MoVS3Te (P-6m2, #187), neutral sulfur-on-tellurium antisite (S_{Te}), supercell size: 36 atoms by r2SCAN+D3(BJ) -> mean outward shift of the defect site's first shell of neighbours -0.056 Å, largest shift of a host atom 0.056 Å
Ba2PdSe (R-3m, #166), neutral barium vacancy (V_{Ba}), supercell size: 28 atoms by DFT-PBEsol -> mean outward shift of the defect site's first shell of neighbours 0.201 Å, largest shift of a host atom 0.219 Å